OFR2 gives PdNi5 [P-6m2] a formation energy of 0.10 eV per atom.
DFT-PBEsol gives In2Al2PAs3 [P-4m2] a volume of 24.8 Å³ per atom.
DFT-PBEsol predicts that In3Ga5P2As6 [R3m] (biaxial ε∥ = +1.6%, (0001) plane) has a volume of 24.6 Å³ per atom.
DFT-r2SCAN gives RuAsO4 [I41md] a density of states within about 0.4 eV of the Fermi level of 0.369 states/eV per atom, a shear modulus (Hill average) of 113.7 GPa, a Young's modulus (Hill average) of 292.6 GPa, an elastic constant C11 of 458.3 GPa, an elastic constant C12 of 49.83 GPa and an elastic constant C13 of 126.6 GPa.
DFT-HSE06 gives WMo2Se2Te4 [P3m1] (+2% equibiaxial strain in (0001), other strain components zero) a calculated band gap of 0.64 eV.
DFT (LDA) gives RbCaCO3F [P-6m2] (remark: without LO-TO splitting) a highest zone-center phonon of 1495 cm⁻¹.
DFT-PBEsol gives ScY2N3 [Immm] (remark: without LO-TO splitting) a highest zone-center phonon of 530 cm⁻¹.
DFT-PBEsol gives InAl4As4Sb [R3m] a hole mass (harmonic mean over directions) of 0.219 m_e, a shear modulus (Hill average) of 33.81 GPa, a Young's modulus (Hill average) of 86.19 GPa, an elastic constant C11 of 114.6 GPa and an elastic constant C12 of 40.62 GPa.